Simulation summary

rev-vdW-DF2 gives the C(CH2CH3)(O)CHCHCHCH ring adsorbed on Rh(211) a closest O(ads)–Rh(surf) contact of 2.04 angstrom, a closest C(ads)–Rh(surf) contact of 2.14 angstrom, a longest carbon-carbon bond length in the adsorbate of 1.54 angstrom and a C-O bond length of the adsorbed species of 1.46 angstrom.